Simulation summary

crystal & case & method & remark & initial-state O 1s core-level binding energy shift relative to the O average in the defect-free film [eV] & initial-state oxygen 1s core-electron binding energy minus that of the same atom without the defect [eV] \\
\hline
amorphous InGaZnO4 of low density (4.75 g/cm³) & O atom (bonded to 1 In and 2 Ga; 3.82 Å from the defect) at interstitial H (charge -1; as H on metal; nearest metals In at 1.7 Å, Zn at 2.8 Å, Ga at 3.6 Å and Ga at 3.8 Å) & r²SCAN & not checked against measurements; a learned potential made the glass; usually not the lowest form at this charge; without the cell's charged background, about 0.2 eV higher per unit of positive charge; with the core hole its sign may differ & -0.23 & -0.20 \\